- a-SiO₂ slab with 4.1 surface OH per nm², reaction Ru(dmbd)(CO)3 → Ru(dmbd)(CO)2* + CO (Ru(dmbd)(CO)3 = tricarbonyl(2,3-dimethylbutadiene)ruthenium) at a full inhibitor layer of butylphosphonic acid (bound by BuPO3H2 + OH* → PC4H10O3* + H2O; 3.4 per nm²), less one molecule per cell,, 1.45 nm² cell, gas at 10 Pa: transition-state theory on rev-vdW-DF2//r2SCAN+rVV10 (remark: not checked against measurements; a spectator ligand has slipped on or left its metal; from a constrained structure, not a true saddle; one patch of a glass that a learned potential made; the constraint may raise the top; the slab has a lower form; the true top may be higher; with estimated vibrations) common logarithm of the net per-site reaction rate in s⁻¹ at 150 °C, competition from other reactions ignored -30.3, common logarithm of the net per-site reaction rate in s⁻¹ at 250 °C, competition from other reactions ignored -24.7, common logarithm of the net per-site reaction rate in s⁻¹ at 350 °C, competition from other reactions ignored -20.8